compound & case & theory & remark & result \\
\hline
interstitial nitrogen at the coincidence interface joining the (110) face of tetragonal WSi₂ to the tantalum-terminated (0001) face of TaN in the WC structure & most energetically favourable site, 1 impurity atom per 0.71 nm², cell matching 4:9, misorientation 0.2°, strain on TaN 3.1%/2.3% & r²SCAN & an idealized interface, with no sites tried inside the TaN & closest N-Ta separation at the solute atom 2.05 Å; closest N-Si separation at the solute atom 2.05 Å; closest N-W separation at the solute atom 2.11 Å; Bader charge on the N solute atom -1.76 e; Voronoi volume of the N solute 10.2 Å3 \\
nitrogen at the coincidence boundary joining the (110) planes of molybdenum and body-centred cubic tantalum & most stable site, one solute atom per 0.63 nm², matched at 9:8 surface cells, rotated by 19.5°, Ta strained by 1.1% and 1.1% & r²SCAN & an idealized interface, with no sites tried inside the Ta; an atom of the conductor has entered the other material & closest N-Ta separation at the solute atom 1.98 Å; closest N-Mo separation at the solute atom 2.39 Å; Bader charge on the N solute atom -1.78 e; Voronoi volume of the N solute 9.7 Å3 \\
N at the Ru(0001)/bcc Ta(110) coincidence interface & most stable site, one solute atom per 0.76 nm², matched at 6:5 surface cells, rotated by 19.5°, Ta strained by 0.2% and -1.8% & r²SCAN & an idealized interface, with no sites tried inside the Ta & closest N-Ta separation at the solute atom 2.01 Å; Bader charge on the N solute atom -1.72 e; Voronoi volume of the N solute 10.6 Å3 \\